With DD-PBE0 on HSE06 geometries, we obtain for $\mathrm{Al_{La}}$-$\mathrm{N_{O}}$ in hexagonal lanthanum(III) oxide (space group P$\bar{3}$m1, #164) (charge 0, spin 1/2, on the O site with 6 La at a mean 2.73 Å, about Cs symmetry, nucleus: La with 6 O at 2.36 to 2.85 Å and 1 N at 2.75 Å, 2.75 Å from the atom with the most spin, mean of 2 alike) (remark: this charge is never the stable one; the isotropic part lacks core polarization) an isotropic ¹³⁹La hyperfine coupling a of -15.7 MHz and an axial ¹³⁹La hyperfine coupling b (A∥ = a + 2b) of -1.55 MHz.